DFT results

[HSE06+SOC] monoclinic Re4Si7 [Cm], CB electrons: (PF/τ)_max (300 K, abs(S) ≥ 100 μV/K) = 8.1 ×10¹⁰ W/(m K² s)
[HSE06+SOC] rhombohedral InGaF6 [R-3], CB electrons: maximum S²σ/τ at 300 K = 3.0 ×10¹⁰ W/(m K² s), maximum S²σ/τ at 600 K = 8.3 ×10¹⁰ W/(m K² s), maximum S²σ/τ at 900 K = 15 ×10¹⁰ W/(m K² s)
[HSE06+SOC] wurtz-kesterite Cu2ZnSiS4, hole transport: maximum S²σ/τ at 300 K = 11 ×10¹⁰ W/(m K² s), maximum S²σ/τ at 600 K = 28 ×10¹⁰ W/(m K² s), maximum S²σ/τ at 900 K = 41 ×10¹⁰ W/(m K² s)
[r²SCAN+SOC] Sr3Ga4O9 [P-1], electrons: maximum S²σ/τ at 300 K = 2.6 ×10¹⁰ W/(m K² s), maximum S²σ/τ at 600 K = 7.1 ×10¹⁰ W/(m K² s), maximum S²σ/τ at 900 K = 13 ×10¹⁰ W/(m K² s)
[r²SCAN+SOC] orthorhombic Bi2CuScS5 [Cmc21], CB electrons (remark: The undoped crystal's own electrons and holes change the coefficient by 10 μV/K or more up to 10¹⁹ per cm³ at 900 K, and the second set's often at heavier doping and lower temperature too. Those values hang on the gap, and on giving electrons and holes the same relaxation time. r2SCAN usually makes a gap too narrow. HSE06 gives these bands a gap of 1.32 eV): maximum S²σ/τ at 300 K = 9.3 ×10¹⁰ W/(m K² s), maximum S²σ/τ at 600 K = 20 ×10¹⁰ W/(m K² s), maximum S²σ/τ at 900 K = 24 ×10¹⁰ W/(m K² s)
[HSE06+SOC] AgCdAlTe3 [Cm], electrons: (PF/τ)_max (300 K, abs(S) ≥ 100 μV/K) = 1.5 ×10¹⁰ W/(m K² s), (PF/τ)_max (600 K, abs(S) ≥ 100 μV/K) = 24 ×10¹⁰ W/(m K² s)
[HSE06+SOC] rhombohedral HfZr3S8 [R-3m], hole transport: maximum S²σ/τ at 300 K = 15 ×10¹⁰ W/(m K² s), maximum S²σ/τ at 600 K = 36 ×10¹⁰ W/(m K² s), maximum S²σ/τ at 900 K = 63 ×10¹⁰ W/(m K² s)
[r²SCAN+SOC] TmVO4 [I41/amd], electrons: maximum S²σ/τ at 300 K = 4.5 ×10¹⁰ W/(m K² s), maximum S²σ/τ at 600 K = 12 ×10¹⁰ W/(m K² s), maximum S²σ/τ at 900 K = 20 ×10¹⁰ W/(m K² s)
[HSE06+SOC] monoclinic Cu2TiS3 [C2/m], CB electrons: maximum S²σ/τ at 300 K = 8.3 ×10¹⁰ W/(m K² s), maximum S²σ/τ at 600 K = 18 ×10¹⁰ W/(m K² s), maximum S²σ/τ at 900 K = 23 ×10¹⁰ W/(m K² s)
[HSE06+SOC] SnSbBS4 [P21], electrons: (PF/τ)_max (300 K, abs(S) ≥ 100 μV/K) = 9.1 ×10¹⁰ W/(m K² s)
[r²SCAN+SOC] BaMg2(PO4)2 [R-3], electrons: maximum S²σ/τ at 300 K = 2.8 ×10¹⁰ W/(m K² s), maximum S²σ/τ at 600 K = 7.6 ×10¹⁰ W/(m K² s), maximum S²σ/τ at 900 K = 14 ×10¹⁰ W/(m K² s)
[HSE06+SOC] monoclinic Ag2B2SeS3 [C2], hole transport: maximum S²σ/τ at 300 K = 21 ×10¹⁰ W/(m K² s), maximum S²σ/τ at 600 K = 54 ×10¹⁰ W/(m K² s), maximum S²σ/τ at 900 K = 78 ×10¹⁰ W/(m K² s)